Simulation summary

Co2Al3Ni3 (space group Pm) (on the lattice of Co2Pd3Ni3) was studied in HSE06 hybrid DFT, where its magnetic moment per atom equals 0.49 μB/atom. Within HISS, trigonal Fe7Ni2 (space group P-31m, No. 162) is found to have a magnetic moment per atom of 2.57 μB/atom.